Calculated properties

r²SCAN+rVV10 run on tin monoxide (Pmn2₁) (remark: doubtful: it includes the strain energy of another functional's geometry) finished: energy per atom referenced to the Cmc21 structure = -55.04 meV atom⁻¹